Calculated properties

MnVSn2Se8 (space group P-1) | BEEF-vdW (remark: not the ground state; doubtful: it relaxed to a cell whose proportions differ from the given one's by over 8%) | E_form -0.39 eV atom⁻¹
NbW2SnS8 (space group P3m1) | rev-vdW-DF2 | density of states within about 0.4 eV of the Fermi energy 0.242 states/eV per atom
Pb6SSe3Te2 (space group C2/m), Cl atom occupying a Se lattice site (Cl_Se) (site 2 of 2), doped with 11.1% chlorine | HSE06 | calculated largest gap near E_F 0.979 eV | calculated energy gap between occupied and unoccupied states 0.000 eV
NaLiCO3 (space group P63/mmc) | PBEsol | ε_∞ (isotropic average) 2.348 | long-wavelength index of refraction (isotropic average) 1.532 | extraordinary minus ordinary refractive index -0.163 [experiment: NaLiCO3 (triclinic): size of the birefringence = 0.126 (single crystal, approximate)]
BaLa2Zn3 (space group P4/mmm), neutral Zn monovacancy (V_Zn) (13-fold site), 24-atom simulation cell | r2SCAN | average outward movement of the atoms coordinating the defect site 0.009 Å | maximum atomic displacement in the host lattice 0.199 Å
La2YGa3N6 (space group C2) | r2SCAN | electron effective mass 0.75 m_e
Ru3Co3Cu2 (space group Pmm2) | PBEsol | density of states within about 0.4 eV of the Fermi energy 1.306 states/eV per atom | degree of spin polarisation around E_F -16.43 % | largest local magnetic moment (spin contribution) 1.432 μ_B
Mo2RhNi (space group Pmmm), neutral Ni antisite on the Mo site (Ni_Mo), 32-atom simulation cell | HSE12 | density of states within about 0.4 eV of the Fermi energy 0.514 states/eV per atom
Y2BiSbO8 (space group Cmmm) | SevenNet-0 (machine-learned potential) | bulk modulus B 135 GPa
CaScSe2 (space group P4/nmm), neutral C at an interstitial site (C_i), 32-atom supercell, referenced to the pure elements | WC (remark: doubtful: it includes the strain energy of another functional's geometry) | ΔE_f 2.19 eV
α-TiAu, Ru atom occupying a Ti lattice site (Ru_Ti), 1-in-16 replacement | r2SCAN | unit-cell parameter a 3.327 Å | unit-cell parameter c 6.059 Å | average bond length at the dopant site (14 nearest neighbors) 2.982 Å | change in average atomic volume -0.361 %
Sc3Ni2Ga (space group P4/mmm), (110) surface, 6.7 Å film | BEEF-vdW (remark: doubtful: it includes the strain energy of another functional's geometry) | γ_surf 1.33 J m⁻²
KCdBi (space group P4/nmm) | LDA | cell volume per atom 30.4 Å^3/atom
FeCoPd4Ni10 (space group C2/m) | PBEsol | cell volume per atom 11.7 Å^3/atom
Ba4PtP, (001) film, film thickness ~10 Å, plane indexed on the ordered lattice, Rh replacing the outermost Pt atoms | HSE06 | net magnetic moment μ 0.06 Bohr magnetons per atom
HoPtSi (space group Pnma) | r2SCAN (remark: doubtful: it includes the strain energy of another functional's geometry) | E_form -1.33 eV atom⁻¹
Nb20LiGa15 (space group Amm2) | r2SCAN | density of states within about 0.4 eV of the Fermi energy 0.490 states/eV per atom
V2CrW (space group Imm2) | SevenNet-l3i5 (machine-learned potential) | cell volume per atom 13.6 Å^3/atom
Au7Ag5 (space group C2/m) | PET-OMAD-S (machine-learned potential) | E_form -0.04 eV atom⁻¹
SrPt2InSb(010) surface (space group P2_1/m), film thickness 9.0 Å | HSE12s+SOC | calculated energy gap 0.00 eV
Sr2NiCu, (10-10) film, film thickness ~7 Å, plane indexed on the ordered lattice, Ag replacing the outermost Cu atoms | LDA | E_vac − E_F 3.08 eV
Ti3Pt3Ge2Si (space group Imm2) | PBEsol | cell volume per atom 17.1 Å^3/atom
RuPd5GeSi2(110) surface (space group Amm2), film thickness 3.5 Å | PET-OMAD-S (machine-learned potential) | γ_surf 1.74 J m⁻²
Pd9ZnBi2 (space group P4/mmm), neutral Zn antisite on the Bi site (Zn_Bi), 24-atom simulation cell | r2SCAN | density of states within about 0.4 eV of the Fermi energy 0.650 states/eV per atom
L12 Pd3Sn (space group Pm-3m), Li atom occupying a Pd lattice site (Li_Pd), 1-in-24 replacement | r2SCAN | unit-cell parameter a 3.998 Å | average bond length at the dopant site (12 nearest neighbors) 2.810 Å | change in average atomic volume -0.337 %
Ba6NO3F2(010) surface (space group C2/m), film thickness 5.9 Å | vdW-DF3-opt2 | E_vac − E_F 2.30 eV
GeCr2VSe6 (space group R3), neutral H at an interstitial site (H_i), 40-atom simulation cell | PBEsol | density of states within about 0.4 eV of the Fermi energy 0.445 states/eV per atom | degree of spin polarisation around E_F 64.65 % | net spin magnetisation per cell 28.22 μ_B
BaSbH (space group P1) | LDA | calculated largest gap near E_F 0.257 eV | calculated energy gap between occupied and unoccupied states 0.257 eV
Au6Cu3Ga2 (space group P-1) | r2SCAN | density of states within about 0.4 eV of the Fermi energy 0.277 states/eV per atom
Ti5VGa6(001) surface (space group Immm), film thickness 5.8 Å | PBEsol | calculated energy gap 0.00 eV
Zr5MoRh4(110) surface (space group P4/mmm), film thickness 7.0 Å | HSE06 | calculated energy gap 0.00 eV
La4InCl5 (space group P-1), S substituting for Cl (site 2 of 3), 1 in 20 | PBEsol | substitution energy -0.26 eV